First-principles data

Within DFT-HSE06, the Fe_Cu defect in cuprous oxide (Cu2O) (Pn-3m, cubic) is found to have a distance from the Fe atom to its nearest neighbour, O (charge +1) of 1.85 Å, a displacement of the Fe atom from the lattice site (charge +1) of 0.00 Å, a distance from the Fe atom to its nearest neighbour, O (charge 0) of 1.85 Å and a displacement of the Fe atom from the lattice site (charge 0) of 0.00 Å.

Within r²SCAN+rVV10, a T-phase (P4mm) KNbO3 (001) layer between two grounded Pd (001) contacts (17 cation planes thick, ending in KO, fcc Pd strained to fit the film, abrupt single-domain model, planes counted from the interface that the polarization points away from) (remark: not checked against measurements) is found to have an out-of-plane polar cation-anion offset in cation plane 13 of 0.07 Å, an out-of-plane polar cation-anion offset in cation plane 14 of 0.12 Å, an out-of-plane polar cation-anion offset in cation plane 15 of 0.05 Å, an out-of-plane polar cation-anion offset in cation plane 16 of 0.14 Å and an out-of-plane polar cation-anion offset in cation plane 17 of -0.15 Å.

The reaction O-HfCl3* + H2O → O-HfCl2(OH)* + HCl (co-reactant's ligand exchange; following O-H* + HfCl4 → O-HfCl3* + HCl; the grafted Hf is bonded to two O and one OH of the surface) on hydroxylated m-ZrO2(-111), OH_br density = 4.5 nm⁻² (br = bridging) (1.33 nm² surface cell) was studied in rev-vdW-DF2//r²SCAN+rVV10 (remark: not checked against measurements), where its adsorption energy before reaction (negative if bound) equals -1.25 eV, its reaction energy (from the separated reactants to the separated products) equals 0.41 eV and its reaction energy (from the separated reactants to the separated products, at the best site found) equals 0.08 eV.

Within ωB97X-D3(BJ), gaseous Si(CH2tBu)(OMe)3 (name: trimethoxy(neopentyl)silane) is found to have a zero-point energy of 7.641 eV.

An O atom (bonded to 1 In and 3 Zn; 2.74 Å from the defect) at an O vacancy (charge +2; the missing O was bonded to 2 In and 2 Zn; nearest metals Zn at 2.5 Å, Zn at 2.5 Å, In at 2.5 Å, In at 3.0 Å and Zn at 3.1 Å) in a-In–Ga–Zn–O with cation ratio In:Ga:Zn = 2:1:3 was studied in DFT-r2SCAN (remark: not checked against measurements; a learned potential made the glass; without the cell's charged background, about 0.2 eV higher per unit of positive charge; with the core hole its sign may differ), where its initial-state O 1s binding-energy shift (relative to its element's mean in the defect-free film) equals 0.06 eV and its initial-state O 1s binding-energy shift (relative to the same atom without the defect) equals 0.51 eV.

Within ωB97M-V//ωB97X-D3(BJ), the gas-phase dissociative ionization e⁻ + HMe-amd → CH3NC(CH3)NH + CH3⁺ + 2 e⁻ (parent molecule: N,N'-dimethylacetamidine) is found to have a thermochemical threshold energy at 0 K of 13.09 eV.

the gas-phase dissociative electron attachment e⁻ + GaH3(PH3) → GaH2(PH3)⁻ + H was studied in r²SCAN-D4//ωB97X-D3(BJ) (remark: not checked against measurements), where its thermochemical threshold energy at 0 K equals 2.34 eV.

The reaction C2H5O* → C2H4O + H* at a full inhibitor layer of ethanol (bound by EtOH → C2H5O* + ½ H2; 4.2 per nm²) on clean Pt(111) (1.67 nm² supercell) was studied in r²SCAN+rVV10 (remark: other bonds change too), where its Bader charge of the reacting Pt atom at the transition state equals -0.07 e and its Bader charge of the reacting H atom at the transition state equals 0.11 e.

the reaction Ru(CH2CHCHCH2)(PhEt)* → Ru(cyclo[C(CHCH3)CHCHCHCHCH])(CH2CHCHCH2)* + H* on Ru(10-11) (PhEt: ethylbenzene) was studied in harmonic transition-state theory on optB88-vdW//rev-vdW-DF2 (remark: the same calculation in rev-vdW-DF2 missed its lab check on barriers; a bond is so stretched that an adsorbate may be little more than its pieces; the barrier may be far too high, as the path may not begin at the reactant's lowest pose), where its log10 of the backward rate constant in s⁻¹ (300 °C, per site at unit coverages) equals 1.2.

The Mo_Ge defect in cristobalite-like germanium diselenide (I-42d, tetragonal) was studied in r²SCAN+rVV10 (remark: the spin is unsure), where its unpaired electrons (charge +2) equals 0.0, its unpaired electrons (charge +1) equals 1, its unpaired electrons (charge -1) equals 1, its local moment on the Mo atom (charge +1, in its PAW sphere) equals 0.79 μB and its local moment on the Mo atom (charge -1, in its PAW sphere) equals 0.81 μB.

The N_i defect in cubic boron arsenide (F-43m, cubic) (+1 charge state, 1 × 10²⁰ defects per cm³, excluding phonon scattering by free carriers) was studied in HSE06 (partly with r²SCAN force constants) + T-matrix and Boltzmann transport (remark: the same calculation in r2SCAN missed its lab check on dopants that give free carriers; from a small supercell, whose images affect the defect strongly; rough, as an atom is too loosely held to be harmonic), where its lattice thermal conductivity at 300 K (free paths limited by boundaries to 20 nm) equals 18.6 W/(m K), its lattice thermal conductivity at 300 K (free paths limited by boundaries to 100 nm) equals 46.8 W/(m K) and its lattice thermal conductivity at 300 K (free paths limited by boundaries to 1000 nm) equals 84.3 W/(m K).

One He atom in amorphous phase of InGaZnO4 (site of lowest insertion energy in one supercell, nearest atom of the unperturbed glass 2.49 Å from its center, tightest contact He–O 2.55 Å, thermal motion neglected) was studied in r²SCAN+rVV10 (remark: a learned potential made the glass), where its Bader charge of He equals -0.03 e, its largest displacement of an atom of the glass equals 0.08 Å and its strain energy of the glass equals 0.01 eV.